orthorhombic Mg$_{7}$ZnO$_{8}$ (space group Cmmm) was studied in GGA-PBE, where its hole effective mass (harmonic mean over directions) equals 1.820 m_0. A sheet of CrTaTe4 was studied in GGA-PBEsol, where its electronic density of states near the Fermi level (within about 0.2 eV) equals 0.359 states/eV per atom, its near-E$_{F}$ spin polarization equals -31.58 % and its largest single-site spin moment (m$_{max}$) equals 2.594 μ_B. trigonal SnSi$_{3}$C$_{2}$Ge$_{2}$ (space group P3m1) was studied in GFN1-xTB (tight binding) (remark: without LO-TO splitting), where its top zone-centre optical mode equals 731 1/cm. Within r2SCAN meta-GGA, CO2 (space group P6222) (at 6 GPa) is found to have an a-axis lattice constant of 4.209 Å, a c-axis length of 4.603 Å, a density ρ of 3.104 g/cm3, a ⟨d$_{NN}$⟩ of 1.376 Å, a smallest first-neighbour distance of carbon of 1.376 Å and a d$_{max}$ from C to its first coordination shell of 1.376 Å. When CO2 (cubic, Pa-3) at ambient pressure is measured, the density is 1.56 g/cm³ (194 K).